DFT results

| Formula | Symmetry | System | Functional | Result | experiment |
|---|---|---|---|---|---|
| Cs2PbCdO4 | I-4 | - | r²SCAN | cell volume per atom 21.8 Å3/atom | - |
| Y5BTe4 | I4 | - | r²SCAN+rVV10 | compression modulus 63 GPa | - |
| Ca2IrPd3Sb4 | P-4m2 | - | r²SCAN | spectral reflectance R(λ) at 450 nm 35 %; spectral reflectance R(λ) at 550 nm 41 %; spectral reflectance R(λ) at 633 nm 60 %; spectral reflectance R(λ) at 650 nm 62 % | - |
| KPaTe2 | R-3m | - | r²SCAN+rVV10 | cell volume per atom 35.2 Å3/atom | - |
| CrTa2O5N | Pmn2_1 | - | r²SCAN+U | closest Ta–N contact distance 1.93 Å; closest Ta–O contact distance 1.97 Å; closest Cr–N contact distance 2.00 Å | - |
| LaZnSn | P-6m2 | 119Sn Mössbauer spectroscopy | r²SCAN | mean isomer shift δ with respect to CaSnO3 or SnO2 1.73 mm/s | - |
| ZnFe3(P2O7)2 | P2_1/c | - | r²SCAN+U | ΔE_hull 50 meV per atom; crystal density 4.05 g/cm^3 | - |
| YNbSn | P4/nmm | - | r²SCAN | imaginary dielectric function ε2 (interband only) at 3 eV 13; imaginary dielectric function ε2 (interband only) at 5 eV 6.5 | - |
| Ca2MgAs2 | Cmc2_1 | - | r²SCAN+rVV10 | valence-band separation Ev1 − Ev2 0.00 eV | - |
| La2NiRh3 | R-3m | - | r²SCAN | imaginary dielectric function ε2 (interband only) at 3 eV 19; imaginary dielectric function ε2 (interband only) at 5 eV 9.5 | - |
| silicon diselenide | P2_1/c | - | r²SCAN | Eg (r2SCAN, no SOC) 2.55 eV | SiSe2 (phase not stated): band gap 2.4 eV |
| TiCu4Zn3 | P4/mmm | - | r²SCAN | imaginary dielectric function ε2 (interband only) at 3 eV 22; imaginary dielectric function ε2 (interband only) at 5 eV 8.2 | - |
| Pd4Pt3Cu2 | C2/m | - | r²SCAN | DOS(EF) (with SOC) 1.01 per eV per atom | - |
| K2SnS2 | P21/c | - | r²SCAN+rVV10 | mean Bader atomic volume of potassium 22.7 Å3; mean Bader atomic volume of tin 31.4 Å3; mean Bader atomic volume of sulfur 37.1 Å3 | - |
| Mn2Si | Immm | - | r²SCAN | log-log slope of magnetic moment versus volume 1.41; inverse volume compressibility 83.8 GPa | - |
| ScTiGe | I4/mmm | - | r²SCAN | imaginary dielectric function ε2 (interband only) at 0.5 eV 32; imaginary dielectric function ε2 (interband only) at 0.75 eV 25; imaginary dielectric function ε2 (interband only) at 1 eV 20; imaginary dielectric function ε2 (interband only) at 1.25 eV 17; imaginary dielectric function ε2 (interband only) at 1.5 eV 16; imaginary dielectric function ε2 (interband only) at 2 eV 18 | - |